crystal & space group & method & remark & magnetization M [μ_B/atom] \\
\hline
CaTi$_{2}$Ta$_{4}$N$_{10}$ & No. 8 & DFT-r2SCAN & - & 0.00 \\
Sc$_{2}$TeO$_{6}$ & No. 136 & DFT-HSE06 & - & 0.00 \\
MgHgCdZnTe$_{4}$ & No. 82 & HSE06+D3 & - & 0.00 \\
ThAg₂I₆ & C2/m & r2SCAN+rVV10 & - & 0.00 \\
Ta$_{4}$AgSe$_{2}$ & No. 139 & DFT-r2SCAN & - & 0.00 \\
Ta$_{3}$SbSe$_{3}$ & No. 176 & r2SCAN+rVV10 & - & 0.00 \\
BaCo$_{2}$Si$_{2}$ & No. 14 & DFT-r2SCAN & - & 0.00 \\
GdSc$_{22}$AlTe$_{12}$S$_{24}$ & No. 6 & r2SCAN+rVV10 & the magnetic order is undecided & 0.12 \\
LiAl$_{3}$SiB$_{2}$O$_{10}$ & No. 4 & DFT-r2SCAN & - & 0.00 \\
Ge$_{2}$NbN$_{2}$ & No. 194 & DFT-r2SCAN & - & 0.00 \\
Ti$_{2}$Si$_{2}$O$_{7}$ & No. 12 & r2SCAN+U & - & 0.00 \\
K$_{4}$Zr$_{3}$Se$_{6}$ & No. 166 & r2SCAN+rVV10 & - & 0.00 \\
Sc$_{2}$Al$_{2}$Si$_{3}$ & No. 166 & DFT-r2SCAN & - & 0.00 \\
BaIrSi & P4/nmm & vdW-DF-cx & - & 0.10 \\
Fe6NiGaN & F-43m & DFT-r2SCAN & - & 1.82 \\
ScTi$_{3}$Sn$_{7}$SbO$_{16}$ & No. 12 & DFT-r2SCAN & - & 0.00 \\
alpha-SrCr$_{2}$O$_{4}$ & - & r2SCAN+U & - & 0.00 \\
Bi$_{7}$Se$_{11}$ & No. 166 & r2SCAN+rVV10 & - & 0.00 \\
NaPd7O12 & Im-3 & DFT-r2SCAN & - & 0.00 \\
MoReP2 & Pmc21 & revTPSS & - & 0.00 \\
PbV$_{2}$O$_{6}$ & No. 15 & DFT-r2SCAN & - & 0.00 \\
Y2Mg11Si & P4/nmm & DFT-PBEsol & - & 0.00 \\
rock-salt ScN & Fm-3m & r2SCAN+rVV10 & - & 0.00 \\
Hf$_{3}$NiPt$_{2}$Sn$_{3}$ & No. 44 & DFT-r2SCAN & - & 0.00 \\